Computed values

O vacancy decorated with 2 H atoms in the interfacial region of orthorhombic Hf₀.₅Zr₀.₅O₂(100) on amorphous SiO₂, 1.8 Å into the orthorhombic Hf0.5Zr0.5O2 from interface 1 by TASK (remark: one site in one model; the passivant doesn't stay bonded at the defect; the defect moves or rebonds away from this site; the same calculation in HSE06 missed its lab check) -> (+4/0) charge transition level above the VBM of orthorhombic Hf₀.₅Zr₀.₅O₂ 2.94 eV
an O vacancy near the interface of orthorhombic Hf0.5Zr0.5O2(100) on amorphous Al2O3, 0.0 Å into the amorphous Al2O3 from interface 1 by TASK (remark: one site in one model; one charge is only metastable; the same calculation in HSE06 missed its lab check) -> (-1/-2) charge transition level above the VBM of orthorhombic Hf₀.₅Zr₀.₅O₂ 5.23 eV